compound	space group	theory	ρ [g/cc]	ΔE vs. competing phases [meV per atom]
Na2MoO3(SeO3)	P213	r2SCAN+U	3.67	38